Calculated properties

[r2SCAN+rVV10] Nb(110)/YTaO4(010) (M′-fergusonite type) interface (remark: this method failed a lab check: a work of adhesion's change between two substrates): work of separation (WoS) = 1.62 J/m^2, work of adhesion Wad (at most 2γ_metal) = 1.62 J/m^2, θc = 110 °